Computed values

formula	symmetry	method	result
Rb2KFeF6	Fm-3m	DFT-r2SCAN	density 3.62 g/cm³; energy above competing phases -16 meV/atom; cohesive energy 4.16 eV/atom
KCrCl3	Pnma	DFT-PBE	net magnetic moment 0.00 μB per atom
KCoO2	I-42d	PBE+U	net magnetic moment 0.00 μB per atom
SrEuPt2P2	P-3m1	DFT-r2SCAN	density 8.98 g/cm³; energy above competing phases 7 meV/atom; cohesive energy 4.98 eV/atom; states at Fermi level 0.74 per eV per atom
LiMgNi2H6	Fm-3m	DFT-r2SCAN	net magnetic moment 0.00 μB per atom
CoGaF7	P-1	r2SCAN+U	largest atomic moment 3.26 μB; magnetisation 0.00 T; lead of parallel spins over the best other order -2.2 meV per magnetic atom
LiMg2Sn	F-43m	DFT-r2SCAN	density 3.44 g/cm³; cohesive energy 2.25 eV/atom; states at Fermi level 0.29 per eV per atom
Cs2MgRu(CN)6	Fm-3m	r2SCAN+rVV10	volume 18.6 Å³ per atom